Computed values

BaSi4O9 in P-6c2; DD-RSH-CAM with spin-orbit coupling; calculated smallest vertical gap relative to the band gap Eg, both from DD-RSH-CAM 0.21 eV
Mg2TeSe in R3m, Tl on Mg's site; the study of a defect (r2SCAN+rVV10, against HSE06's band edges, with one trapped carrier's self-interaction removed); defect formation energy for a midgap Fermi level, minimized over the allowed atomic chemical potentials 0.86 eV
LaAsS4 in P21/m; rev-vdW-DF2; total magnetic moment per atom 0.0 μB per atom
Ga₂Al₂GeO₈ in C2/m; r²SCAN; total magnetic moment per atom 0.0 μB per atom
AgHg₂AlS₄ in I4̄2m, H interstitial (Hᵢ); a hydrogen-like model (on r2SCAN's band mass) (remark: a hydrogen-like estimate); donor ionisation energy (EC − ED) 0.01 eV; depth ΔE of the deepest defect level from the closer of Ec and Ev 0.01 eV
Er₂FeCo₂ (010) in Cmce; r²SCAN; E_surf 1.4 J/m^2
CuCdAlTe₃ (310) in C222₁; r2SCAN+rVV10; E_surf 0.5 J/m^2
alpha-PbO2 in Pbcn, (021) surface; r2SCAN+rVV10; E_surf 1.2 J/m^2
stannite Ag₂CdSnS₄; r2SCAN+rVV10; total magnetic moment per atom 0.0 μB per atom
Mo3Al2C in P4132; LDA; total magnetic moment per atom 0.0 μB per atom
ScHfSb in P4/nmm; r²SCAN; area-averaged γ of the equilibrium crystal shape (ECS) 1.14 J/m^2; fractional area of the dominant set of symmetry-equivalent faces on the Wulff polyhedron 35 %; Wulff shape flatness 1.5; elongation of the equilibrium crystal shape 1; sphericity of the Wulff shape 0.90; formation energy of a 5 nm nanoparticle -0.538 eV/atom
InSn2S4 in P21/m; r2SCAN+rVV10; formation energy -0.6 eV/atom
Ag₂SiSeS₂ in Imm2; r2SCAN+rVV10; calculated band gap 0.8 eV
Cu2ZnSiTe2Se2 in C2; HSE; calculated min. direct gap 1.47 eV
Y₇ScV₈O₃₂ (101) in I4̄; r²SCAN; E_surf 1.1 J/m^2
Sn₄SI₆ (101̄) in C2/m; r2SCAN+rVV10; ionization potential 5.7 eV
In₄GeS₄ in Pa3̄, P at the S position (PS); the study of a defect (r2SCAN, against HSE06's band edges); defect formation energy for a midgap Fermi level, minimized over the allowed atomic chemical potentials 1.21 eV
SbB₃O₆ in C2; DD-RSH-CAM with spin-orbit coupling; calculated band gap 6.7 eV
TiTeSe in P3m1; r2SCAN+rVV10; total magnetic moment per atom 0.0 μB per atom
LuCu2O4 in I41/a; HSE; calculated band gap 2.1 eV
Zn₃BeS₄ in R3m, Al interstitial (Alᵢ); r2SCAN, against HSE06's band edges; donor ionisation energy (EC − ED) 1.11 eV; acceptor level above the VBM 2.71 eV; depth ΔE of the deepest defect level from the closer of Ec and Ev 1.69 eV
Na₂PbIn₂O₆ in C2/m; r²SCAN; incompressibility 78 GPa
CuFe₂V₃O₁₂ in P1̄; r2SCAN+U; total magnetic moment per atom 0.0 μB per atom
Ca2Pt4AlSi3 in P-4m2; r²SCAN; total magnetic moment per atom 0.0 μB per atom
Pb2Pa2O7 in Cmmm; an optimally tuned hybrid with spin-orbit coupling; calculated band gap 3.4 eV
NbBO4 in I41/amd; r²SCAN; ρ 5.23 g/cm³; energy relative to competing phases -53 meV per atom; cohesive energy Ec 6.80 eV/atom [measured: density 5.27 g/cm³ (zircon type, X-ray density)]
CuMgInTe₃ in Cm; r2SCAN+rVV10; modulus of rigidity (G) 18 GPa; Young's modulus 47 GPa
ilmenite-type TlSbO₃ (0001); r2SCAN+rVV10; E_vac − E_CBM (semilocal DFT) 2.68 eV; IE (semilocal DFT) 5.37 eV
Ti₂V₄O₉ (011̄2) in P3̄c1; r2SCAN+U; ionization potential 4.1 eV
GeSiSe3 in C2/m; r2SCAN+D4; V/N 25 Å3/atom
Ag₂ZrTe₃ in C2/m; HSE; calculated min. direct gap 1.08 eV; calculated electronic band gap Eg with SOC included 0.77 eV
Mg₂NbN₃ in P2₁/c; r²SCAN; calculated band gap 1.6 eV